Compound; Space group; Case; Theory; Remark; E(pair) − E(isolated defects) [eV]
Cr7Co; Im-3m; far pair; GGA-PBEsol; doubtful: the cells may be in different spin or electronic states, so their differences needn't come from the stated change; -0.428